DFT results

Q: What does LAK give for ScAu2In in Fm-3m (r2SCAN structure)?
A: The ρ₀λ product (constant mean free path approximation) is 11.3 ×10⁻¹⁶ Ω m².

Task: estimate the LAK result for Hf2CoP in P21/m (r2SCAN structure, axes b < a < c).
Answer: resistivity times electron mean free path (same λ for all states, from the directional mean of the conductivity) 15.3 ×10⁻¹⁶ Ω m²

Task: estimate the LAK result for LaAl in Cmcm (r2SCAN structure, axes c < b < a).
Answer: ρ₀λ product along a (constant mean free path approximation) 57.7 ×10⁻¹⁶ Ω m², ρ₀λ product along b (constant mean free path approximation) 37.4 ×10⁻¹⁶ Ω m², ρλ along the c axis at constant λ 28.3 ×10⁻¹⁶ Ω m² and resistivity times electron mean free path (same λ for all states, from the directional mean of the conductivity) 37.8 ×10⁻¹⁶ Ω m²

Q: What does GGA-PBEsol give for AuCu3-type ScGa3 (remark: not checked against measurements)?
A: The ρ₀λ product (constant mean free path approximation) is 9.08 ×10⁻¹⁶ Ω m².

Q: What does GGA-PBEsol give for ZrBeSi in P63/mmc, No. 194 (r²SCAN geometry)?
A: The ρ₀λ product along a (constant mean free path approximation) is 42.8 ×10⁻¹⁶ Ω m², the ρλ along the c axis at constant λ is 38.5 ×10⁻¹⁶ Ω m² and the resistivity times electron mean free path (same λ for all states, from the directional mean of the conductivity) is 41.3 ×10⁻¹⁶ Ω m².

Q: What does r²SCAN give for CaNiGa2 in Cmcm, No. 63 (r2SCAN-optimized geometry with lattice parameters a < c < b)?
A: The ρ₀λ product along a (constant mean free path approximation) is 12.0 ×10⁻¹⁶ Ω m², the ρ₀λ product along b (constant mean free path approximation) is 18.9 ×10⁻¹⁶ Ω m², the ρλ along the c axis at constant λ is 10.1 ×10⁻¹⁶ Ω m² and the resistivity times electron mean free path (same λ for all states, from the directional mean of the conductivity) is 12.8 ×10⁻¹⁶ Ω m².

Task: estimate the r²SCAN result for LaRhIn2 in Cmcm (r2SCAN structure, axes a < c < b).
Answer: ρ₀λ product along a (constant mean free path approximation) 22.1 ×10⁻¹⁶ Ω m², ρ₀λ product along b (constant mean free path approximation) 20.8 ×10⁻¹⁶ Ω m², ρλ along the c axis at constant λ 17.3 ×10⁻¹⁶ Ω m² and resistivity times electron mean free path (same λ for all states, from the directional mean of the conductivity) 19.9 ×10⁻¹⁶ Ω m²

Task: estimate the LAK result for La3PbC in Pm-3m, No. 221 (r²SCAN geometry).
Answer: ρ₀λ product (constant mean free path approximation) 24.8 ×10⁻¹⁶ Ω m²

Task: estimate the HSE06 result for CsCl-type LuPd (remark: not checked against measurements).
Answer: ρ₀λ product (constant mean free path approximation) 8.39 ×10⁻¹⁶ Ω m²

Task: estimate the GGA-PBEsol result for Pd5AlI2 in I4/mmm (r2SCAN structure) (remark: without dispersion, so weakly bound layers or chains may lie too far apart).
Answer: ρ₀λ product along a (constant mean free path approximation) 29.3 ×10⁻¹⁶ Ω m², ρλ along the c axis at constant λ 144 ×10⁻¹⁶ Ω m² and resistivity times electron mean free path (same λ for all states, from the directional mean of the conductivity) 39.9 ×10⁻¹⁶ Ω m²

Q: What does r2SCAN with spin–orbit coupling give for B2 OsAl (remark: not checked against measurements)?
A: The ρ₀λ product (constant mean free path approximation) is 6.09 ×10⁻¹⁶ Ω m².

Task: estimate the r2SCAN with spin–orbit coupling result for Cs in Im-3m, No. 229 (r²SCAN geometry).
Answer: ρ₀λ product (constant mean free path approximation) 31.4 ×10⁻¹⁶ Ω m²

Task: estimate the GGA-PBEsol result for Cs5Cd2Tl11 in Amm2 (r2SCAN structure, axes a < c < b).
Answer: ρ₀λ product along a (constant mean free path approximation) 24.4 ×10⁻¹⁶ Ω m², ρ₀λ product along b (constant mean free path approximation) 189 ×10⁻¹⁶ Ω m², ρλ along the c axis at constant λ 324 ×10⁻¹⁶ Ω m² and resistivity times electron mean free path (same λ for all states, from the directional mean of the conductivity) 60.8 ×10⁻¹⁶ Ω m²

Q: What does HSE06 give for Cu2Cd Laves phase in P63/mmc (remark: not checked against measurements)?
A: The ρ₀λ product along a (constant mean free path approximation) is 8.45 ×10⁻¹⁶ Ω m², the ρλ along the c axis at constant λ is 11.8 ×10⁻¹⁶ Ω m² and the orientation-averaged ρ₀λ figure of merit in the constant-mean-free-path approximation is 9.33 ×10⁻¹⁶ Ω m².

Q: What does r²SCAN give for La5Ru3Al2 in I213, No. 199 (r²SCAN geometry)?
A: The ρ₀λ product (constant mean free path approximation) is 31.0 ×10⁻¹⁶ Ω m².

Task: estimate the r²SCAN result for Zr2PbC in P63/mmc, No. 194 (r²SCAN geometry).
Answer: ρ₀λ product along a (constant mean free path approximation) 10.8 ×10⁻¹⁶ Ω m², ρλ along the c axis at constant λ 35.0 ×10⁻¹⁶ Ω m² and resistivity times electron mean free path (same λ for all states, from the directional mean of the conductivity) 14.0 ×10⁻¹⁶ Ω m²

Task: estimate the HSE06 result for B2 IrAl in Pm-3m (remark: not checked against measurements).
Answer: ρ₀λ product (constant mean free path approximation) 26.9 ×10⁻¹⁶ Ω m²

Q: What does HSE06 give for ZrTi2Ni9 in R-3m, No. 166 (r²SCAN geometry)?
A: The ρ₀λ product along a (constant mean free path approximation) is 52.1 ×10⁻¹⁶ Ω m², the ρλ along the c axis at constant λ is 25.2 ×10⁻¹⁶ Ω m² and the resistivity times electron mean free path (same λ for all states, from the directional mean of the conductivity) is 38.4 ×10⁻¹⁶ Ω m².

Q: What does GGA-PBEsol give for TiP-type HfP in P63/mmc (r2SCAN structure)?
A: The ρ₀λ product along a (constant mean free path approximation) is 23.0 ×10⁻¹⁶ Ω m², the ρλ along the c axis at constant λ is 38.3 ×10⁻¹⁶ Ω m² and the resistivity times electron mean free path (same λ for all states, from the directional mean of the conductivity) is 26.5 ×10⁻¹⁶ Ω m².

Q: What does r²SCAN give for LaZn2 in Imma, No. 74 (r2SCAN-optimized geometry with lattice parameters a < c < b)?
A: The ρ₀λ product along a (constant mean free path approximation) is 13.9 ×10⁻¹⁶ Ω m², the ρ₀λ product along b (constant mean free path approximation) is 12.9 ×10⁻¹⁶ Ω m², the ρλ along the c axis at constant λ is 15.3 ×10⁻¹⁶ Ω m² and the resistivity times electron mean free path (same λ for all states, from the directional mean of the conductivity) is 14.0 ×10⁻¹⁶ Ω m².

Task: estimate the HSE06 result for La3Pt4Zn4 in Immm (r2SCAN structure, axes a < b < c).
Answer: ρ₀λ product along a (constant mean free path approximation) 13.6 ×10⁻¹⁶ Ω m², ρ₀λ product along b (constant mean free path approximation) 18.7 ×10⁻¹⁶ Ω m², ρλ along the c axis at constant λ 26.8 ×10⁻¹⁶ Ω m² and resistivity times electron mean free path (same λ for all states, from the directional mean of the conductivity) 18.3 ×10⁻¹⁶ Ω m²

Task: estimate the GGA-PBEsol result for RhGe4 in P3121, No. 152 (r²SCAN geometry).
Answer: ρ₀λ product along a (constant mean free path approximation) 38.7 ×10⁻¹⁶ Ω m², ρλ along the c axis at constant λ 20.4 ×10⁻¹⁶ Ω m² and resistivity times electron mean free path (same λ for all states, from the directional mean of the conductivity) 29.8 ×10⁻¹⁶ Ω m²

Task: estimate the HSE06 result for L12 Al3Sc (remark: not checked against measurements).
Answer: ρ₀λ product (constant mean free path approximation) 13.3 ×10⁻¹⁶ Ω m²

Task: estimate the LAK result for C15 Al2Ca in Fd-3m, No. 227 (r²SCAN geometry).
Answer: ρ₀λ product (constant mean free path approximation) 11.7 ×10⁻¹⁶ Ω m²